Formula & Symmetry & System & Method & Result \\
\hline
Ta3Ru & P4/mmm, tetragonal & - & vdW-DF-cx & density of states within about 0.2 eV of the Fermi level 0.444 states/eV per atom; mean Fermi velocity 5.498 10⁵ m/s \\
ScMnNiPt & F-43m, cubic & using the ScMnRhPt cell parameters & GGA-PBEsol & density of states within about 0.2 eV of the Fermi level 0.669 states/eV per atom; mean Fermi velocity 4.771 10⁵ m/s; spin polarisation near the Fermi level -18.47 %; largest spin moment on one atom 3.881 μB \\
Lu4CNO2 & I4/mmm, tetragonal & - & r2SCAN+rVV10 & density of states within about 0.2 eV of the Fermi level 0.154 states/eV per atom \\
Zr5C2N3 & P-6m2, hexagonal & - & GGA-PBEsol & density of states within about 0.2 eV of the Fermi level 0.508 states/eV per atom \\
ScIr2AgB2 & Cmmm, orthorhombic & - & DFT-LDA & density of states within about 0.2 eV of the Fermi level 0.469 states/eV per atom \\
La3CuAl3Si2 & P-62m, hexagonal & - & HSE & density of states within about 0.2 eV of the Fermi level 0.428 states/eV per atom \\
TaVMo2 & C2/m & - & HSE & density of states within about 0.2 eV of the Fermi level 0.633 states/eV per atom; mean Fermi velocity 6.408 10⁵ m/s \\
Hf3NbC2Si2 & P3m1, trigonal & - & HISS & density of states within about 0.2 eV of the Fermi level 0.377 states/eV per atom \\
Y3RhGa3Si2 & P-62m, hexagonal & - & r2SCAN+SOC & density of states within about 0.2 eV of the Fermi level 0.241 states/eV per atom \\
TiMo3CN3 & Pm-3m, cubic & using the TiNb3CN3 cell parameters & r²SCAN & density of states within about 0.2 eV of the Fermi level 0.628 states/eV per atom \\
Ge3C & R3m, rhombohedral & - & SCAN+rVV10 & density of states within about 0.2 eV of the Fermi level 0.132 states/eV per atom \\
Al2N & R-3m, rhombohedral & - & HSEsol & density of states within about 0.2 eV of the Fermi level 0.144 states/eV per atom \\